Simulation summary

crystal	system	method	remark	C_Q(¹¹⁵In) [MHz]	η (EFG)
low-density amorphous InGaZnO₄ (5.24 g/cm³)	In atom (bonded to 4 O; 2.68 Å from the defect) at an O vacancy holding two H (charge +2; as one H on metal and a hydroxyl; the missing O was bonded to 2 Ga and 1 Zn; nearest metals Ga at 1.9 Å, Ga at 1.9 Å, Zn at 2.6 Å, In at 3.6 Å and Ga at 3.8 Å)	DFT-r2SCAN	such values missed their lab check, which had only other elements; a learned potential made the glass	229	0.84